First-principles data

Formula, Symmetry, Theory, Result
orthorhombic scandium hafnium gallium germanide (ScHfGaGe₃), Amm2, DFT-r2SCAN, mean atoms-in-molecules (AIM) basin volume for Sc 11.1 Å^3; mean atoms-in-molecules (AIM) basin volume for Hf 14.7 Å^3; mean atoms-in-molecules (AIM) basin volume for Ga 17.9 Å^3; mean atoms-in-molecules (AIM) basin volume for Ge 21.3 Å^3
rhombohedral SrCa₂Mg₂In₂ intermetallic, R3̄m, DFT-r2SCAN, mean atoms-in-molecules (AIM) basin volume for Sr 23.7 Å^3; mean atoms-in-molecules (AIM) basin volume for Ca 18.0 Å^3; mean atoms-in-molecules (AIM) basin volume for Mg 14.3 Å^3; mean atoms-in-molecules (AIM) basin volume for In 65.5 Å^3
orthorhombic calcium aluminum germanide (Ca₄Al₅Ge₆), Cmc2₁, DFT-r2SCAN, mean atoms-in-molecules (AIM) basin volume for Ca 14.2 Å^3; mean atoms-in-molecules (AIM) basin volume for Al 11.3 Å^3; mean atoms-in-molecules (AIM) basin volume for Ge 35.0 Å^3
monoclinic Na₃GeTe₃, P2₁/c, r²SCAN+rVV10, mean atoms-in-molecules (AIM) basin volume for Na 10.9 Å^3; mean atoms-in-molecules (AIM) basin volume for Ge 19.7 Å^3; mean atoms-in-molecules (AIM) basin volume for Te 55.1 Å^3
orthorhombic BaY₅Zn₆ intermetallic, Cmmm, DFT-r2SCAN, mean atoms-in-molecules (AIM) basin volume for Ba 26.5 Å^3; mean atoms-in-molecules (AIM) basin volume for Y 18.3 Å^3; mean atoms-in-molecules (AIM) basin volume for Zn 28.5 Å^3
Mg8AgZn2, Immm, DFT-r2SCAN, mean atoms-in-molecules (AIM) basin volume for Mg 8.5 Å^3; mean atoms-in-molecules (AIM) basin volume for Ag 55.5 Å^3; mean atoms-in-molecules (AIM) basin volume for Zn 47.4 Å^3
monoclinic calcium scandium neptunium nitride (Ca₂ScNpN₄), P2/m, DFT-r2SCAN, mean atoms-in-molecules (AIM) basin volume for Ca 12.0 Å^3; mean atoms-in-molecules (AIM) basin volume for Sc 9.3 Å^3; mean atoms-in-molecules (AIM) basin volume for Np 15.8 Å^3; mean atoms-in-molecules (AIM) basin volume for N 15.5 Å^3
tetragonal MgVPd₁₄ intermetallic, P4/mmm, DFT-r2SCAN, mean atoms-in-molecules (AIM) basin volume for Mg 5.2 Å^3; mean atoms-in-molecules (AIM) basin volume for V 10.0 Å^3; mean atoms-in-molecules (AIM) basin volume for Pd 15.9 Å^3
hexagonal Tl₃OAt, P6₃/mmc, r²SCAN+rVV10, mean atoms-in-molecules (AIM) basin volume for Tl 29.0 Å^3; mean atoms-in-molecules (AIM) basin volume for O 13.5 Å^3; mean atoms-in-molecules (AIM) basin volume for At 45.4 Å^3
A15 V₃Ga, -, DFT-r2SCAN, mean atoms-in-molecules (AIM) basin volume for V 12.6 Å^3; mean atoms-in-molecules (AIM) basin volume for Ga 17.9 Å^3
triclinic barium tin vanadium fluoride (BaSnVF₆), P1, r²SCAN+U, mean atoms-in-molecules (AIM) basin volume for Ba 23.7 Å^3; mean atoms-in-molecules (AIM) basin volume for Sn 20.9 Å^3; mean atoms-in-molecules (AIM) basin volume for V 10.2 Å^3; mean atoms-in-molecules (AIM) basin volume for F 13.8 Å^3
triclinic C₁₂H₁₈MnO₁₄S₂, P1̄, r²SCAN+U+rVV10, mean atoms-in-molecules (AIM) basin volume for Mn 10.1 Å^3; mean atoms-in-molecules (AIM) basin volume for H 2.6 Å^3; mean atoms-in-molecules (AIM) basin volume for C 8.8 Å^3; mean atoms-in-molecules (AIM) basin volume for O 16.7 Å^3; mean atoms-in-molecules (AIM) basin volume for S 23.3 Å^3
trigonal yttrium magnesium manganese hydride (YMg₂MnH₈), P3̄m1, DFT-r2SCAN, mean atoms-in-molecules (AIM) basin volume for Y 14.8 Å^3; mean atoms-in-molecules (AIM) basin volume for Mg 5.3 Å^3; mean atoms-in-molecules (AIM) basin volume for Mn 11.5 Å^3; mean atoms-in-molecules (AIM) basin volume for H 8.1 Å^3
monoclinic Li₂UGeSe₄, P2/m, DFT-r2SCAN, mean atoms-in-molecules (AIM) basin volume for Li 4.1 Å^3; mean atoms-in-molecules (AIM) basin volume for U 20.6 Å^3; mean atoms-in-molecules (AIM) basin volume for Ge 18.1 Å^3; mean atoms-in-molecules (AIM) basin volume for Se 34.1 Å^3
monoclinic Ta₄Cr₂Ge₃C₃, C2/c, DFT-r2SCAN, mean atoms-in-molecules (AIM) basin volume for Ta 12.8 Å^3; mean atoms-in-molecules (AIM) basin volume for Cr 9.7 Å^3; mean atoms-in-molecules (AIM) basin volume for Ge 18.8 Å^3; mean atoms-in-molecules (AIM) basin volume for C 11.2 Å^3
tetragonal ScTi₂W intermetallic, P4/mmm, DFT-r2SCAN, mean atoms-in-molecules (AIM) basin volume for Sc 14.9 Å^3; mean atoms-in-molecules (AIM) basin volume for Ti 16.1 Å^3; mean atoms-in-molecules (AIM) basin volume for W 27.1 Å^3
CaScMg2Au4, R-3m, DFT-r2SCAN, mean atoms-in-molecules (AIM) basin volume for Ca 12.6 Å^3; mean atoms-in-molecules (AIM) basin volume for Sc 10.6 Å^3; mean atoms-in-molecules (AIM) basin volume for Mg 6.4 Å^3; mean atoms-in-molecules (AIM) basin volume for Au 30.1 Å^3
TiNbCu, P21/m, DFT-r2SCAN, mean atoms-in-molecules (AIM) basin volume for Ti 11.6 Å^3; mean atoms-in-molecules (AIM) basin volume for Nb 18.7 Å^3; mean atoms-in-molecules (AIM) basin volume for Cu 16.2 Å^3
CsRbCdH4, Cmcm, DFT-r2SCAN, mean atoms-in-molecules (AIM) basin volume for Cs 41.5 Å^3; mean atoms-in-molecules (AIM) basin volume for Rb 32.3 Å^3; mean atoms-in-molecules (AIM) basin volume for Cd 27.2 Å^3; mean atoms-in-molecules (AIM) basin volume for H 15.8 Å^3
cascandite (CaScSi₃O₈(OH)), -, DFT-r2SCAN, mean atoms-in-molecules (AIM) basin volume for Ca 12.3 Å^3; mean atoms-in-molecules (AIM) basin volume for Sc 8.4 Å^3; mean atoms-in-molecules (AIM) basin volume for H 1.3 Å^3; mean atoms-in-molecules (AIM) basin volume for Si 2.7 Å^3; mean atoms-in-molecules (AIM) basin volume for O 15.9 Å^3
tetragonal Zr₃Ni₂ intermetallic, P4/mbm, DFT-r2SCAN, mean atoms-in-molecules (AIM) basin volume for Zr 16.7 Å^3; mean atoms-in-molecules (AIM) basin volume for Ni 19.4 Å^3
Cs2HgPdF6, I4/mmm, DFT-r2SCAN, mean atoms-in-molecules (AIM) basin volume for Cs 34.3 Å^3; mean atoms-in-molecules (AIM) basin volume for Hg 18.6 Å^3; mean atoms-in-molecules (AIM) basin volume for Pd 16.4 Å^3; mean atoms-in-molecules (AIM) basin volume for F 15.0 Å^3
tetragonal LaZn₁₁ intermetallic, I4₁/amd, DFT-r2SCAN, mean atoms-in-molecules (AIM) basin volume for La 22.4 Å^3; mean atoms-in-molecules (AIM) basin volume for Zn 15.1 Å^3
cubic magnesium rhodium silicide (Mg₃Rh₂Si), Fd3̄m, DFT-r2SCAN, mean atoms-in-molecules (AIM) basin volume for Mg 6.8 Å^3; mean atoms-in-molecules (AIM) basin volume for Rh 30.7 Å^3; mean atoms-in-molecules (AIM) basin volume for Si 14.6 Å^3
orthorhombic Cu₂AuGa intermetallic, Pmmn, DFT-r2SCAN, mean atoms-in-molecules (AIM) basin volume for Cu 11.7 Å^3; mean atoms-in-molecules (AIM) basin volume for Au 19.3 Å^3; mean atoms-in-molecules (AIM) basin volume for Ga 12.5 Å^3
monoclinic Hf₂SbTe₂, P2₁/m, r²SCAN+rVV10, mean atoms-in-molecules (AIM) basin volume for Hf 15.6 Å^3; mean atoms-in-molecules (AIM) basin volume for Sb 34.5 Å^3; mean atoms-in-molecules (AIM) basin volume for Te 37.0 Å^3
EuCu(CO3)2, C2/c, r²SCAN+U, mean atoms-in-molecules (AIM) basin volume for Eu 15.7 Å^3; mean atoms-in-molecules (AIM) basin volume for Cu 12.8 Å^3; mean atoms-in-molecules (AIM) basin volume for C 3.0 Å^3; mean atoms-in-molecules (AIM) basin volume for O 13.0 Å^3
monoclinic Y₃Au₄Ga₇ intermetallic, C2/m, DFT-r2SCAN, mean atoms-in-molecules (AIM) basin volume for Y 15.7 Å^3; mean atoms-in-molecules (AIM) basin volume for Au 25.3 Å^3; mean atoms-in-molecules (AIM) basin volume for Ga 16.9 Å^3
tetragonal Zr₂MnGa₈ intermetallic, P4/mmm, DFT-r2SCAN, mean atoms-in-molecules (AIM) basin volume for Zr 14.9 Å^3; mean atoms-in-molecules (AIM) basin volume for Mn 12.5 Å^3; mean atoms-in-molecules (AIM) basin volume for Ga 17.8 Å^3
tetragonal Nb₆MoZn intermetallic, I4/mmm, DFT-r2SCAN, mean atoms-in-molecules (AIM) basin volume for Nb 17.1 Å^3; mean atoms-in-molecules (AIM) basin volume for Mo 20.0 Å^3; mean atoms-in-molecules (AIM) basin volume for Zn 15.7 Å^3
orthorhombic calcium nickel phosphide (Ca₂NiP), Amm2, DFT-r2SCAN, mean atoms-in-molecules (AIM) basin volume for Ca 15.3 Å^3; mean atoms-in-molecules (AIM) basin volume for Ni 26.0 Å^3; mean atoms-in-molecules (AIM) basin volume for P 30.2 Å^3
rhombohedral rubidium scandium gallium chloride (RbScGa₂Cl₆), R3, r²SCAN+rVV10, mean atoms-in-molecules (AIM) basin volume for Rb 27.6 Å^3; mean atoms-in-molecules (AIM) basin volume for Sc 9.8 Å^3; mean atoms-in-molecules (AIM) basin volume for Ga 25.2 Å^3; mean atoms-in-molecules (AIM) basin volume for Cl 33.3 Å^3